Simulation summary

## RuMgAs (Pnma)
HSE06 results
electronic density of states near the Fermi level (within about 0.4 eV): 0.358 states/eV per atom

## Al2Pd6Pt5Ni3 (C2)
EAM (force field) results
V/N: 14.1 Å³ per atom